Calculated properties

1. gaseous ReCp(CO)2(NH3): PBE0-D3(BJ) shortest center-to-ligand Re-C distance 1.884 Å, maximum Re-C distance between the central atom and its ligands 2.317 Å, Re-N bond length (central atom to ligand) 2.204 Å, q_IAO of the central Re 0.56 e, Q_Bader of the central Re 1.16 e